DFT results

CuAlOSe (R3m) by PBE+D3 => N(E) within ~0.2 eV of E_F 0.245 states/eV per atom, avg. Fermi velocity v_F 4.787 10⁵ m/s
rock-salt LuBi, uniaxial strain ε = +1.6% along [111] by PBEsol+D3(BJ) => N(E) within ~0.2 eV of E_F 0.154 states/eV per atom, avg. Fermi velocity v_F 7.985 10⁵ m/s, energy relative to the unstrained structure 1.444 meV per atom, axial stress under uniaxial loading (tensile positive) 1.052 GPa